Calculated properties

K3GaTe3 (100) (No. 14), outermost layer KTe, subsurface K, from the bulk band edges / HSE06 hybrid DFT / ionization energy: 4.4 eV
ordered Mg0.25Hg0.75Te (210) (No. 215), outermost layer Hg (out of MgHg), subsurface a half-occupied layer of Te, a half-occupied layer of Hg and 2 Te, from the bulk band edges / r2SCAN+rVV10 / ionization energy: 5.2 eV